DFT results

- Hf2ZrSe6 (hafnium zirconium selenide) (space group P-31m), 2D sheet, 1 layer: r²SCAN+D3(BJ)-ATM CBM depth below vacuum 5.00 eV
- Bi2Sb2SeSTe4, sheet: DFT-PBE (remark: doubtful) CBM depth below vacuum 4.94 eV